| compound | case | method | remark | NQCC C_Q for ¹⁷O [MHz] | electric field gradient asymmetry parameter |
|---|---|---|---|---|---|
| InGaZnO4 (amorphous) | O atom (bonded to 2 In and 1 Zn at 1.85 to 2.08 Å), melt-quench model no. 4, without defects | r2SCAN meta-GGA | such values missed their lab check; a learned potential made the glass | 4.57 | 0.55 |